DFT results

r2SCAN+rVV10 gives a freestanding 6-cation-layer (-201) slab cleaved from bulk C2/m β-Ga2O3 (indexed on a 12.2 × 3.0 × 5.8 Å cell, 2×1 cell, with 1 H2O taken up on each face per 45 Å² cell) (remark: not checked against measurements) a mean interplanar spacing of cation planes 1 and 2 over both film surfaces, indexed from each surface inwards of 1.644 angstrom, a mean interplanar spacing of cation planes 2 and 3 over both film surfaces, indexed from each surface inwards of 2.918 angstrom and a mean interplanar spacing of cation planes 3 and 4 over both film surfaces, indexed from each surface inwards of 1.846 angstrom.

rev-vdW-DF2 predicts that Ge_Si in CoSi2(110) (Co/Si-terminated, site depth 3.8 Å) (remark: this method missed its lab check on pure metals) has an E_f(Ge_Si) with respect to solid Ge and Si of 0.69 eV.

LAK + Boltzmann transport with a constant mean free path gives Zr2Ga (space group I4/mcm) (r2SCAN structure) (remark: the same calculation in r2SCAN missed its lab check) a normal Hall coefficient at 295 K (low field along a, negative for n-type conduction) of 0.439 ×10⁻¹⁰ m³/C, a R_H (ordinary, B → 0, B ∥ c, T = 295 K, negative if electron-like) of 3.57 ×10⁻¹⁰ m³/C and a low-field ordinary Hall constant at 295 K, averaged over field directions (positive if hole-like) of 1.48 ×10⁻¹⁰ m³/C.

HSE06 on r2SCAN+rVV10 geometries predicts that magnesium- and oxygen-doped cubic rocksalt Al0.67Sc0.33N (4.17% of cation sites and 4.17% of anion sites, respectively) (stress-free, one quasi-random Al30Sc16Mg2N46O2 cell) (remark: not checked against measurements) has a valence band edge relative to the wurtzite VBM, with levels aligned at the anions of 0.95 eV and a CBM offset from the wurtzite phase with alignment at the anions of -0.86 eV.